Calculated properties

Mo3NbS4Se4 (space group #25), Se(Mo)× (site 1 of 3), 24-atom supercell / r²SCAN / density of states within about 0.4 eV of the Fermi level 0.442 states/eV per atom